First-principles data

Within r2SCAN, MgCu2SiSSe3 in Cm, #8 (-1.6% biaxial strain in the (001) plane) is found to have a directional harmonic mean hole mass ⟨1/mh*⟩⁻¹ of 0.516 m_e, an energy relative to the unstrained structure of 2.854 meV atom⁻¹ and a direction-averaged in-plane stress σip (positive for tension) of -1.379 GPa.